When a F_O-Sn_Hf pair in monoclinic hafnium oxide (P2_1/c, monoclinic) (charge -1, on the O site with 3 Hf at 2.04 to 2.14 Å, atom: Hf with 6 O at 2.04 to 2.22 Å and 1 F at 2.19 Å, 2.2 Å from the defect) is calculated with PBEsol ΔSCF on r2SCAN geometries (remark: such values missed their lab check, which had only other elements; the frozen core may make Hf's shifts 10 to 20% too large), the change in hafnium 4f binding energy from its perfect-crystal value is -0.08 eV.